Computed values

- AgCu<sub>4</sub>ZnO<sub>8</sub> [No. 119]: DFT-r2SCAN largest local moment 0.93 Bohr magnetons, magnetisation μ<sub>0M</sub> 0.00 T, absolute spin polarisation at the Fermi level 0.00 %, energy advantage of parallel spin alignment over the best alternative arrangement -26 meV per magnetic atom
- Ge<sub>2</sub>(CN<sub>2</sub>)<sub>3</sub> [No. 167]: DFT-HSE06 computed E<sub>gap</sub> 4.02 eV
- Y<sub>3</sub>Ge<sub>5</sub> [No. 43]: DFT-r2SCAN G 46 GPa, tensile modulus 116 GPa
- Ca<sub>3</sub>Al<sub>2</sub>Ti<sub>3</sub>O<sub>12</sub> [No. 230]: DFT-PBEsol theoretical density 3.65 g/cc, ΔE vs. competing phases 27 meV atom⁻¹
- YWN<sub>3</sub> [No. 45]: DFT-r2SCAN theoretical density 7.79 g/cc, ΔE vs. competing phases 51 meV atom⁻¹, E<sub>coh</sub> 6.46 eV atom⁻¹
- Zn7CrTa16O48 [Cmmm], (010) surface: DFT-r2SCAN (remark: may be polar) specific surface energy 1.15 J m⁻²
- Ag3AuSiO4 [P-1]: DFT-r2SCAN formation energy per atom -1.07 eV atom⁻¹
- GaRhV<sub>2</sub>O<sub>8</sub> [No. 12], (112) surface, on: cation: r2SCAN+U adsorption energy E<sub>ads</sub> of H<sub>2</sub>O on a surface metal or metalloid cation -1.79 eV, adsorption energy E<sub>ads</sub> of NH<sub>3</sub> on a surface metal or metalloid cation -2.44 eV, adsorption energy difference (H<sub>2</sub>O minus NH<sub>3</sub>) at a metal or metalloid cation site 0.65 eV
- BaAg3ZnTa3O12 [R-3], neutral O vacancy: DFT-r2SCAN change in net magnetic moment per vacancy -2.05 Bohr magnetons
- Rb<sub>2</sub>GeBr<sub>4</sub> [No. 62], (010) surface: DFT-r2SCAN specific surface energy 0.08 J m⁻²
- RaBa<sub>23</sub>Bi<sub>15</sub>O<sub>61</sub>(NO<sub>3</sub>) [No. 160]: DFT-r2SCAN volume 18.4 Å³ per atom
- Sc<sub>2</sub>NiGe<sub>6</sub> [No. 65], (151) surface, non-spin-polarized: DFT-r2SCAN specific surface energy 1.12 J m⁻²